First-principles data

IrNi$_{2}$Si$_{4}$ (space group No. 166); HSE06; bulk elastic modulus: 180 GPa
C$_{18}$H$_{8}$N$_{4}$Te$_{2}$ (space group No. 12), at 1 gigapascals; r2SCAN+D3(BJ); volumetric mass density: 2.706 g/cm³; average nearest-neighbor distance ⟨d$_{NN}$⟩: 1.271 angstrom; average Te-site bond length (first coordination sphere): 2.122 angstrom